Simulation summary

Task: estimate the optB88-vdW//rev-vdW-DF2 result for the reaction Ru(CH2CHCHCH2)(PhEt)* → Ru(CH2CHCCH2)(PhEt)* + H* on Ru(10-15) precovered with 5.9 O per nm² (1.69 nm² cell, PhEt: ethylbenzene) (remark: the same calculation in rev-vdW-DF2 missed its lab check on clean surfaces' barriers; the layer rearranges into a higher form than its reference, and a lower one may exist; the search may have missed a lower arrangement of the layer).
Answer: reaction barrier measured from the adsorbed reactant 0.90 eV and saddle-point energy with respect to the gaseous reactant -2.08 eV

Q: What does r²SCAN+rVV10//rev-vdW-DF2 give for the reaction Ir(cod)(Cp)* → Ir(Cp)* + cod* on Ir(100) (cod: 1,5-cyclooctadiene) (remark: the same calculation in rev-vdW-DF2 missed its lab check; only an estimate, as no saddle converged)?
A: The reaction barrier measured from the adsorbed reactant is 3.23 eV and the saddle-point energy with respect to the gaseous reactant is 1.02 eV.